Computed values

## TmAuIn (space group P-62m), (10-10) surface, ending in half a plane of TmAuIn over In
r2SCAN meta-GGA results
tensile surface stress averaged over directions: 1.3 N/m

## Ba2Mg2P3 (space group C2/m), (001) slab, top layer P, then Ba and, on the other side, top layer P, then Mg and Ba
r2SCAN+rVV10 results
mean surface energy: 0.87 J/m²
mean tensile surface stress averaged over directions: -0.4 N/m

## ordered Mg0.5Hg0.5Se (space group P-4m2), La replacing Hg (La_Hg)
HSE06 hybrid DFT results
transition level above valence band (+1/0): 1.50 eV
transition level below conduction band (+1/0): 0.01 eV

## barium monotelluride (BaTe) (space group P6_3/mmc), O replacing Te (O_Te), at the defect's most favorable μ limit
r2SCAN+rVV10 with HSE06 band edges results
formation energy with Fermi level at valence band top (charge +2): 1.46 eV
formation energy with Fermi level at valence band top (charge +1): 2.10 eV
formation energy with Fermi level at valence band top (charge 0): 1.81 eV

## zinc-blende GaAs (space group F-43m), Pb on Ga's site
r2SCAN with HSE06 band edges results
transition level above valence band (+1/0): 1.18 eV
transition level below conduction band (+1/0): 0.17 eV
lab value: GaAs (F-43m): defect level below the conduction band = 0.00577 eV (for Pb, donor)

## La2OSe2 (space group Pnma), (001) slab, top layer Se, then La, La, O, Se and Se
r2SCAN+rVV10 results
computed gap at face: 1.95 eV

## Cd0.938Ti0.062S (space group P6_3mc), statistically disordered mixed crystal
r2SCAN+rVV10 results
mean sizes of spin moments in atomic spheres (Ti): 1.37 μB

## calcium gallium sulfide (CaGa2S4) (space group Fddd), interstitial S (S_i)
r2SCAN with HSE06 band edges results
transition level above valence band (+2/0): 0.81 eV
transition level below conduction band (+2/0): 3.14 eV
transition level above valence band (0/-2): 2.31 eV
transition level below conduction band (0/-2): 1.64 eV